Computed values

CuHfSiP (P4/nmm) | r2SCAN | electron-phonon resistivity at 300 K: 15 μΩ·cm
MoPTe (R-3m), without spin polarization | r2SCAN+D4 | calculated band gap: 1.0 eV
CaSO4 (I222) | r2SCAN | calculated band gap: 6.6 eV
MgNa2KP (P4/nmm) | r2SCAN | formation energy: -0.4 eV atom⁻¹
Ba2N (R-3m) | r2SCAN, from the optical spectrum | plasma frequency ωp of the free electrons: 2.13 eV
AlTeBr (Pca2_1) | HSE06 | calculated band gap: 3.8 eV
Hg3IrTm4 (Cmmm) | PBEsol, at 300 K with vibrations | V(300 K) from PBEsol including phonons: 22.43 A^3/atom
NbInO3 (R-3) | HSE06 | calculated min. direct gap: 1.87 eV
ordered GeTe0.5Se0.5 (P6_3mc) | r2SCAN+rVV10 | calculated min. direct gap: 0.75 eV
Cd2SbI (I-42d), carriers: electrons | a model fitted to full electron-phonon transport (PBEsol, on bands fitted to HSE06's, with spin-orbit coupling) | maximum n-type power factor (direction-averaged, from a model fitted to full matrix elements): 8.0 μW/(cm K²)
AuCs3Te2 (Ibam) | r2SCAN+rVV10 | volume: 52 A^3/atom
Pt4Th3 (R-3) | r2SCAN | calculated density: 15.41 g cm⁻³ | E_hull (compound itself excluded from the hull): 9 meV per atom | atomization energy per atom: 7.10 eV atom⁻¹ | electronic DOS g(EF): 0.61 per eV per atom
Mn2SeS (R-3m) | r2SCAN+rVV10 | calculated density: 5.02 g cm⁻³ | E_hull (compound itself excluded from the hull): 28 meV per atom | atomization energy per atom: 4.16 eV atom⁻¹
InC2N3 (Ama2) | r2SCAN+rVV10 (remark: without LO-TO splitting) | ω_max(Γ): 2311 1/cm
PbO (P213) | r2SCAN+rVV10 | calculated density: 9.76 g cm⁻³ | atomization energy per atom: 4.19 eV atom⁻¹; vs experimental value: PbO (phase not stated): density 9.53 g/cm³ (specific gravity; yellow lead oxide, sold as litharge), cohesive energy 662 kJ/mol (heats of formation)
KF3 (Pnnm) | r2SCAN | calculated band gap: 2.9 eV